{"compound": "monoclinic HfO2", "space_group": "P21/c", "system": "La incorporated on the Hf sublattice complexed with Sc incorporated on the Hf sublattice, charge -1, spin 1/2, about C1 symmetry", "method": "r²SCAN on HSE06 geometries", "remark": "this charge is never the stable one", "integrated spin density summed over all Hf sites [electrons]": -0.02, "integrated spin density summed over all La sites [electrons]": 0.03, "integrated spin density summed over all O sites [electrons]": 1.00, "integrated spin density summed over all Sc sites [electrons]": -0.01}